1. sapphire (Al2O3), Y_Al–Y_Al pair, charge +1, spin 1/2, about C1 symmetry, nucleus: Al with 6 O at 1.85 to 1.97 Å, 1.88 Å from the atom with the most spin: r2SCAN on HSE06 geometries quadrupole coupling eQVzz/h of ²⁷Al 1.65 MHz, net spin on the atom (in its Voronoi cell) -0.005 electrons
2. wurtzite AlN (P63mc), B_Al–v_N pair, charge 0, spin 1/2, about Cs symmetry, nucleus: Al with 4 N at 1.88 to 1.94 Å, 3.01 Å from the atom with the most spin: HSE06 quadrupole coupling eQVzz/h of ²⁷Al 3.09 MHz, field-gradient asymmetry η 0.58, net spin on the atom (in its Voronoi cell) 0.009 electrons, net s spin on the atom (in its PAW sphere) 0.002 electrons, net p spin on the atom (in its PAW sphere) 0.002 electrons, net d spin on the atom (in its PAW sphere) 0.001 electrons